Computed values

| crystal | case | method | remark | result |
|---|---|---|---|---|
| Ir self-diffusion along the Σ7 (321)[-111] symmetric tilt grain boundary in fcc Ir | - | GGA-PBEsol | the same calculation in r2SCAN missed its lab check | Ir vacancy migration energy along [$\bar{1}$11] 0.67 eV; Ir vacancy migration energy along [1$\bar{4}$5] 1.35 eV; E$_{m}$^SIA along [$\bar{1}$11] for Ir 1.35 eV; E$_{m}$^SIA along [1$\bar{4}$5] for Ir 1.76 eV |
| Ir self-diffusion along the coincidence interface of Ir(111) with N-terminated WC-type TaN(0001) | surface cell ratio 16:13, misorientation 13.9°, ε1 = 2.7% and ε2 = 2.7% in TaN | RPBE | the same calculation in r2SCAN missed its lab check; an idealized interface | Ir vacancy migration energy along [$\bar{1}$01] 1.77 eV; Ir vacancy migration energy along [1$\bar{2}$1] 1.77 eV; E$_{m}$^SIA along [$\bar{1}$01] for Ir 1.71 eV; E$_{m}$^SIA along [1$\bar{2}$1] for Ir 1.71 eV |